[MACE-MPA-0 (machine-learned potential)] MoRe2O9 (space group P4/mmm), -2% biaxial strain in the (100) plane: energy relative to the unstrained cell = 21.52 meV/atom, mean in-plane stress, positive in tension = -13.23 GPa
[MACE-MPA-0 (machine-learned potential)] ordered NiSi0.75Ge0.25 (space group Pm, no. 6), -1.2% (010) biaxial strain: energy relative to the unstrained cell = 1.323 meV/atom, mean in-plane stress, positive in tension = -1.397 GPa
[PET-MAD-S 1.6+D3(BJ) (machine-learned potential)] In5AlAs6 (space group P3m1, no. 156), biaxially strained by -2.25% in the (0001) plane, cell otherwise fixed: energy relative to the unstrained cell = 12.89 meV/atom, mean in-plane stress, positive in tension = -3.555 GPa
[GFN1-xTB (tight binding)] InGa3P4 (space group Cm), +1.2% biaxial strain in the (100) plane: energy relative to the unstrained cell = 2.975 meV/atom, mean in-plane stress, positive in tension = 1.685 GPa